DFT results

With ωB97X-D3(BJ), we obtain for the product complex of the gas-phase protolysis InCp + CH3SH → In(CH3S) + CpH (multiplicity: singlet) a d(In–C) for the bond broken by the reaction of 3.07 Å, an In–C Mayer BO (bond cleaved in the reaction) of 0.20, a d(H–S) for the bond broken by the reaction of 4.34 Å, a H–S Mayer BO (bond cleaved in the reaction) of 0.00, a separation of the indium and sulfur atoms between which the reaction forms a bond of 2.47 Å and a MBO(In–S) for the bond formed during the reaction of 0.92.
With ωB97X-D3(BJ), we obtain for the reactant complex of the gas-phase protolysis In(CH3)F2 + HF → InF3 + CH4 (singlet) a d(In–C) for the bond broken by the reaction of 2.10 Å, an In–C Mayer BO (bond cleaved in the reaction) of 1.12, a d(H–F) for the bond broken by the reaction of 1.00 Å, a H–F Mayer BO (bond cleaved in the reaction) of 0.74, a separation of the indium and fluorine atoms between which the reaction forms a bond of 2.34 Å and a MBO(In–F) for the bond formed during the reaction of 0.27.